DFT results

crystal	system	method	remark	result
clean AlN(10-10)	surface Al atom (bonded to 4 N, and to W of the adsorbate; 1.1 Å below the adsorbate-free surface's top heavy atom) beside reacted W(NtBu)2(NMe2)2 (split into C10H24N3W (on Al and N) and C2H6N (on Al)), areal coverage of 0.59 per square nanometer	r2SCAN ΔSCF on r2SCAN+rVV10 geometries	its lab check passed, but had no case like this; other products may be lower	core-level Al 2p3/2 binding-energy shift (relative to the substrate's own line) 0.15 eV; initial-state part of the Al 2p3/2 shift (relative to the substrate's own line) 0.24 eV; final-state (screening) part of the Al 2p3/2 shift (relative to the substrate's own line) -0.09 eV
bare a-Al2O3 surface	surface Al atom (bonded to 4 O, and to P of the adsorbate; 1.2 Å below the adsorbate-free surface's top heavy atom) beside intact adsorbed PH3, areal coverage of 0.90 per square nanometer	PBEsol ΔSCF on r2SCAN+rVV10 geometries	its lab check passed, but had no case like this; one small patch, and a learned potential made the glass	core-level Al 2p3/2 binding-energy shift (relative to the substrate's own line) 0.22 eV